Computed values

Task: estimate the r2SCAN+SOC result for conduction electrons in Ca2GaTaO6 (space group P21/c, no. 14).
Answer: Seebeck coefficient at 600 K (doping 1e+18 per cm³) -750 μV/K, Seebeck coefficient at 600 K (doping 1e+19 per cm³) -551 μV/K, Seebeck coefficient at 600 K (doping 1e+20 per cm³) -356 μV/K and Seebeck coefficient at 600 K (doping 1e+21 per cm³) -177 μV/K

Q: What does r2SCAN+SOC give for holes in TlVO2(SO4)·3H2O (space group P21, no. 4) (remark: The holes are so heavy that they may hop rather than move in bands, which the calculation assumes)?
A: The Seebeck coefficient at 600 K (doping 1e+18 per cm³) is 787 μV/K, the Seebeck coefficient at 600 K (doping 1e+19 per cm³) is 588 μV/K, the Seebeck coefficient at 600 K (doping 1e+20 per cm³) is 389 μV/K and the Seebeck coefficient at 600 K (doping 1e+21 per cm³) is 187 μV/K.

Task: estimate the HSE06+SOC result for holes in K2TiHF7 (space group P21/m, no. 11) (remark: The holes are so heavy that they may hop rather than move in bands, which the calculation assumes).
Answer: Seebeck coefficient at 600 K (doping 1e+18 per cm³) 881 μV/K, Seebeck coefficient at 600 K (doping 1e+19 per cm³) 683 μV/K, Seebeck coefficient at 600 K (doping 1e+20 per cm³) 484 μV/K and Seebeck coefficient at 600 K (doping 1e+21 per cm³) 284 μV/K

Task: estimate the r2SCAN+SOC result for conduction electrons in MgCd4O5 (space group I-4, no. 82) (remark: The undoped crystal's own electrons and holes change the coefficient by 10 μV/K or more up to 10¹⁸ per cm³ at 900 K, and the second set's often at heavier doping and lower temperature too. Those values hang on the gap, and on giving electrons and holes the same relaxation time. r2SCAN usually makes a gap too narrow. HSE06 gives these bands a gap of 1.62 eV).
Answer: Seebeck coefficient at 600 K (doping 1e+18 per cm³) -353 μV/K, Seebeck coefficient at 600 K (doping 1e+19 per cm³) -173 μV/K and Seebeck coefficient at 600 K (doping 1e+20 per cm³) -60 μV/K

Task: estimate the r2SCAN+SOC result for holes in BiSb3Te3S3 (space group Cm, no. 8) (remark: The undoped crystal's own electrons and holes change the coefficient by 10 μV/K or more up to 10¹⁸ per cm³ at 300 K, up to 10¹⁹ at 600 K and up to 10¹⁹ at 900 K, and the second set's often at heavier doping and lower temperature too. Those values, of which some even have their sign reversed, hang on the gap, and on giving electrons and holes the same relaxation time. r2SCAN usually makes a gap too narrow. HSE06 gives these bands a gap of 0.27 eV).
Answer: Seebeck coefficient at 600 K (doping 1e+18 per cm³) 57 μV/K, Seebeck coefficient at 600 K (doping 1e+19 per cm³) 200 μV/K, Seebeck coefficient at 600 K (doping 1e+20 per cm³) 140 μV/K and Seebeck coefficient at 600 K (doping 1e+21 per cm³) 65 μV/K

Task: estimate the HSE06+SOC result for holes in NaNbO2 (space group P63/mmc, no. 194).
Answer: Seebeck coefficient at 600 K (doping 1e+18 per cm³) 545 μV/K, Seebeck coefficient at 600 K (doping 1e+19 per cm³) 348 μV/K, Seebeck coefficient at 600 K (doping 1e+20 per cm³) 165 μV/K and Seebeck coefficient at 600 K (doping 1e+21 per cm³) 54 μV/K

Q: What does r2SCAN+SOC give for holes in HgZnO2 (space group R-3m, no. 166) (remark: The undoped crystal's own electrons and holes change the coefficient by 10 μV/K or more up to 10¹⁸ per cm³ at 900 K, and the second set's often at heavier doping and lower temperature too. Those values hang on the gap, and on giving electrons and holes the same relaxation time. r2SCAN usually makes a gap too narrow. HSE06 gives these bands a gap of 2.28 eV)?
A: The Seebeck coefficient at 600 K (doping 1e+18 per cm³) is 816 μV/K, the Seebeck coefficient at 600 K (doping 1e+19 per cm³) is 618 μV/K, the Seebeck coefficient at 600 K (doping 1e+20 per cm³) is 420 μV/K and the Seebeck coefficient at 600 K (doping 1e+21 per cm³) is 225 μV/K.

Task: estimate the r2SCAN+SOC result for conduction electrons in KScS2 (space group R-3m, no. 166).
Answer: Seebeck coefficient at 600 K (doping 1e+18 per cm³) -674 μV/K, Seebeck coefficient at 600 K (doping 1e+19 per cm³) -476 μV/K, Seebeck coefficient at 600 K (doping 1e+20 per cm³) -281 μV/K and Seebeck coefficient at 600 K (doping 1e+21 per cm³) -115 μV/K

Task: estimate the HSE06+SOC result for holes in ZnC2S2O6F6 (space group R-3).
Answer: Seebeck coefficient at 600 K (doping 1e+18 per cm³) 793 μV/K, Seebeck coefficient at 600 K (doping 1e+19 per cm³) 595 μV/K, Seebeck coefficient at 600 K (doping 1e+20 per cm³) 396 μV/K and Seebeck coefficient at 600 K (doping 1e+21 per cm³) 196 μV/K

Q: What does r2SCAN+SOC give for holes in Ca3Ta4O12F2 (space group R-3m, no. 166)?
A: The Seebeck coefficient at 600 K (doping 1e+18 per cm³) is 795 μV/K, the Seebeck coefficient at 600 K (doping 1e+19 per cm³) is 597 μV/K, the Seebeck coefficient at 600 K (doping 1e+20 per cm³) is 398 μV/K and the Seebeck coefficient at 600 K (doping 1e+21 per cm³) is 202 μV/K.

Q: What does HSE06+SOC give for holes in NASICON-type KSn2(PO4)3 (remark: The holes are so heavy that they may hop rather than move in bands, which the calculation assumes)?
A: The Seebeck coefficient at 600 K (doping 1e+18 per cm³) is 828 μV/K, the Seebeck coefficient at 600 K (doping 1e+19 per cm³) is 630 μV/K, the Seebeck coefficient at 600 K (doping 1e+20 per cm³) is 432 μV/K and the Seebeck coefficient at 600 K (doping 1e+21 per cm³) is 233 μV/K.

Q: What does HSE06+SOC give for electrons in BaGa2Se4 (space group Cccm)?
A: The Seebeck coefficient at 600 K (doping 1e+18 per cm³) is -456 μV/K, the Seebeck coefficient at 600 K (doping 1e+19 per cm³) is -263 μV/K and the Seebeck coefficient at 600 K (doping 1e+20 per cm³) is -109 μV/K.

Q: What does r2SCAN+SOC give for conduction electrons in Bi2MgTe4 (space group R-3m, no. 166) (remark: The undoped crystal's own electrons and holes change the coefficient by 10 μV/K or more up to 10¹⁸ per cm³ at 300 K, up to 10¹⁹ at 600 K and up to 10¹⁹ at 900 K, and the second set's often at heavier doping and lower temperature too. Those values hang on the gap, and on giving electrons and holes the same relaxation time. r2SCAN usually makes a gap too narrow. HSE06 gives these bands a gap of 0.16 eV)?
A: The Seebeck coefficient at 600 K (doping 1e+18 per cm³) is -104 μV/K, the Seebeck coefficient at 600 K (doping 1e+19 per cm³) is -157 μV/K and the Seebeck coefficient at 600 K (doping 1e+20 per cm³) is -97 μV/K.

Q: What does HSE06+SOC give for holes in Pb3ZrTi2O9 (space group Cm, no. 8)?
A: The Seebeck coefficient at 600 K (doping 1e+18 per cm³) is 581 μV/K, the Seebeck coefficient at 600 K (doping 1e+19 per cm³) is 383 μV/K, the Seebeck coefficient at 600 K (doping 1e+20 per cm³) is 194 μV/K and the Seebeck coefficient at 600 K (doping 1e+21 per cm³) is 52 μV/K.

Task: estimate the r2SCAN+SOC result for electrons in half-Heusler LiZnAs (space group F-43m).
Answer: Seebeck coefficient at 600 K (doping 1e+18 per cm³) -339 μV/K, Seebeck coefficient at 600 K (doping 1e+19 per cm³) -197 μV/K and Seebeck coefficient at 600 K (doping 1e+20 per cm³) -132 μV/K

Task: estimate the r2SCAN+SOC result for holes in SnSbBS4 (space group P21, no. 4).
Answer: Seebeck coefficient at 600 K (doping 1e+18 per cm³) 668 μV/K, Seebeck coefficient at 600 K (doping 1e+19 per cm³) 470 μV/K, Seebeck coefficient at 600 K (doping 1e+20 per cm³) 272 μV/K and Seebeck coefficient at 600 K (doping 1e+21 per cm³) 86 μV/K